Calculated properties

Within r2SCAN, an O atom (bonded to 1 In, 2 Ga and 1 Zn; 2.76 Å from the defect) at an O vacancy (charge +2; the missing O was bonded to 2 In and 1 Zn; nearest metals Zn at 2.1 Å, In at 2.2 Å, In at 2.4 Å, Ga at 3.1 Å and Ga at 3.4 Å) in InGaZnO4 in the amorphous phase (remark: such values missed their lab check; a learned potential made the glass) is found to have a NQCC C_Q for ¹⁷O of 2.21 MHz and a quadrupolar asymmetry parameter ηQ of 0.49.